Computed values

## HfCoZn [Cmcm], -0.75% uniaxial strain along [100]
r²SCAN results
longest Zn bond length in the first coordination shell: 2.519 Å
mean lateral strain ε_lat: 0.278 %

## orthorhombic GeN₂Zn [Pna2₁, #33], -1% [100] uniaxial strain
r²SCAN results
longest Zn bond length in the first coordination shell: 2.042 Å
mean lateral strain ε_lat: 0.253 %

## ordered Mg₀.₅Cd₀.₂₅Zn₀.₂₅Se [Cm, #8], biaxial ε_∥ = +0.8%, (001) plane
r²SCAN results
longest Zn bond length in the first coordination shell: 2.525 Å
perpendicular strain ε_⊥ along the (001) normal: -0.888 %

## TlInZnSiTe4 [I222], +0.5% uniaxial strain along [100]
HSE06 results
longest Zn bond length in the first coordination shell: 2.696 Å
mean lateral strain ε_lat: -0.130 %

## Cu2ZnSiS4 [Pmn21]
r²SCAN results
longest Zn bond length in the first coordination shell: 2.365 Å